Computed values

PBE0@PBE run on In4S3Se3 [P2/m] (remark: doubtful: the step to a band edge, which was taken from another method's bands, may not hold here) finished: calculated direct gap E_g,dir = 1.557 eV
hybrid DFT (HSE06) run on HgGeSe2 [#31], -1.2% equibiaxial strain in (001) finished: calculated direct gap E_g,dir = 0.971 eV